{"formula": "α-cristobalite SiO2(101) surface with a single-silanol density of 4.9 nm⁻²", "case": "reaction O-V(NEtMe)3* + H2O → O-V(NEtMe)2(OH)* + HNEtMe (co-reactant's ligand exchange; following O-H* + V(NEtMe)4 → O-V(NEtMe)3* + HNEtMe; the grafted V is bonded to one O of the surface), A = 1.63 nm² per surface cell", "xc": "r2SCAN+rVV10", "V-O bond length of the newly formed bond in the product [Å]": 1.90, "H-O bond length of the newly formed bond in the product [Å]": 0.99}